Simulation summary

According to DFT-r2SCAN, triclinic Ta2Hf5C7 (P-1) has a density of states within about 0.4 eV of the Fermi level of 0.190 states/eV per atom. At the mBEEF level, the (101) surface of LaTi2Ga4 (I4/mmm) (12.7 Å film) shows a density of states within about 0.2 eV of the Fermi level of 0.898 states/eV per atom. At the PET-OMAD-S (machine-learned potential) level, monoclinic Ca2LiNSe (C2/m) shows a volume of 17.9 Å³ per atom. At the r2SCAN+rVV10 level, S substituting for N in Sr3NBi (Pm-3m) (1 in 7) shows a substitution energy of -1.81 eV. At the DFT-HSE06 level, the (110) surface of HfTa2Mn3 (P4/mmm) (6.5 Å film) shows a work function of 4.57 eV. According to HSEsol, the (1 0 0) surface plane of tetragonal Ni8Pt (I4/mmm) (3.7 Å film) (remark: doubtful: the cells may be in different spin or electronic states, so their differences needn't come from the stated change) has a density of states within about 0.2 eV of the Fermi level of 0.212 states/eV per atom, a spin polarisation near the Fermi level of -7.71 % and a largest spin moment on one atom of 1.216 μB. At the DFT-PBEsol level, tetragonal SnLu2Te (I-42d) shows a highest zone-centre vibration of the computed cell of 166.3 cm⁻¹. According to DFT-r2SCAN, the (0001) surface of Au3Ag3Ga (P63/m) (11.8 Å film) has a calculated band gap of 0.00 eV. At the DFT-HSE06 level, the (0 1 0) surface plane of orthorhombic Bi2La3Te (Immm) (9.8 Å film) shows a calculated band gap of 0.00 eV. According to MACE-MPA-0 (machine-learned potential), a neutral native Cr interstitial (Cr(i)) in rhombohedral AlCr3Zn2Se8 (R-3m) (28-atom cell, from the pure elements) has a defect formation energy of 1.53 eV. According to DFT-r2SCAN, Zn incorporated on the Co sublattice (Zn(Co)) in cubic GaCoFeRu (F-43m) (25% Zn) has a density of states within about 0.4 eV of the Fermi level of 0.365 states/eV per atom, a spin polarisation near the Fermi level of 1.19 %, a net spin moment of the cell of 17.76 μB and a largest spin moment on one atom of 3.041 μB. At the DFT-PBEsol level, tetragonal CoSrSi (P4/nmm) shows an elastic constant C33 of 37.81 GPa, an elastic constant C44 of 21.75 GPa, a Poisson's ratio (Hill average) of 0.197, a longitudinal speed of sound in a polycrystal of 4.331 km/s, a transverse speed of sound in a polycrystal of 2.662 km/s and an elastic Debye temperature of 312.6 K. According to DFT-r2SCAN, the (10-10) surface of VCu2 (P6/mmm) (7.2 Å film) has a density of states within about 0.2 eV of the Fermi level of 0.928 states/eV per atom. According to HSE12s, a thin (100)-oriented layer of Al2Ti2Hf (about 7 Å thick (on the ordered crystal's own axes), with Mg for the outermost Al) (remark: doubtful) has a work function of 3.78 eV. According to DFT-r2SCAN, orthorhombic Si5GeC4 (Imm2) has a density of states within about 0.4 eV of the Fermi level of 0.079 states/eV per atom and an energy of mixing from Ge3C2 and Si3C2 in the Imm2 structure of -61.86 meV/atom. At the DFT-r2SCAN level, the (10-10) surface plane of hexagonal Al3RuTa2 (P6_3/mmc) (13.3 Å film) shows a work function of 4.13 eV. At the r2SCAN+D3(BJ)-ATM level, Re substituting for Pd in L12 PdCu3 (Pm-3m) (1 in 8) shows a density of states within about 0.4 eV of the Fermi level of 0.464 states/eV per atom. According to DFT-r2SCAN, orthorhombic Al4Pt7Pd5 (Amm2) has a density of states within about 0.4 eV of the Fermi level of 0.545 states/eV per atom. At the SOGGA level, a neutral vacant Hg site (Va(Hg)) (site 4 of 4) in monoclinic Zn2Hg2SeTe3 (Pm) (32-atom cell, from the pure elements) (remark: doubtful: it includes the strain energy of another functional's geometry) shows a defect formation energy of 1.38 eV. According to HSE06+D3(BJ), Ti2NbMoSe8 (P1) has a density of states within about 0.4 eV of the Fermi level of 0.233 states/eV per atom. At the DFT-r2SCAN level, a neutral Pt vacancy in BaPt2As2 (I4/mmm) (25-atom cell, from the pure elements) shows a defect formation energy of 1.15 eV. According to HSE06+D3(BJ), orthorhombic ditellurium bromide (Pnma) has a calculated widest gap near the Fermi level of 0.667 eV and a calculated gap between filled and empty levels of 0.667 eV. In the lab, Te2Br (phase not stated) shows an optical gap of 0.6 eV (powder, diffuse reflectance). At the DFT-r2SCAN level, CaZnAl (Imm2) shows a calculated band gap of 0.00 eV. According to DFT-PBEsol, In incorporated on the Al sublattice (In(Al)) (site 2 of 2) in rhombohedral Al2IrLa (R3m) (1 in 16) has a density of states within about 0.4 eV of the Fermi level of 0.668 states/eV per atom. According to HISS, wurtzite-stannite copper zinc tin sulfide (remark: doubtful) has a calculated widest gap near the Fermi level of 1.722 eV. According to sX-LDA, the (1 0 0) surface plane of orthorhombic HgCdS2 (Pna2_1) (10.8 Å film) has an electron affinity of 4.76 eV. At the DFT (LDA) level, a (010) film of Co2Pt2NiAl (about 7 Å thick (on the ordered crystal's own axes), with Ru for the outermost Al) shows a work function of 5.16 eV. At the DFT-PBEsol level, tetragonal Ga4InSb5 (I-4) shows a volume of 29.7 Å³ per atom. At the DFT-r2SCAN level, Cr incorporated on the vanadium sublattice (Cr(V)) (site 2 of 3) in trigonal V5Ba5O14 (P-3m1) (1 in 5) shows a density of states within about 0.4 eV of the Fermi level of 0.302 states/eV per atom, a spin polarisation near the Fermi level of 93.87 %, a net spin moment of the cell of 8 μB and a largest spin moment on one atom of 2.495 μB. At the r2SCAN+D3(BJ) level, trigonal Nb2SSeTe2 (P3m1) shows a lattice constant a of 3.548 Å and a lattice constant c of 13.12 Å. At the HSEsol+SOC level, a neutral vacant Pt site (Va(Pt)) in rhombohedral GaPtMg2O6 (R3) (40-atom cell) (remark: doubtful: the run may have ended in a false, metastable or unconverged electronic or spin state) shows a density of states within about 0.4 eV of the Fermi level of 0.250 states/eV per atom. According to DFT-PBEsol, Bi incorporated on the Ge sublattice (Bi(Ge)) in orthorhombic magnesium germanium nitride (Pna2_1) (1 in 8) has a substitution energy of 4.10 eV.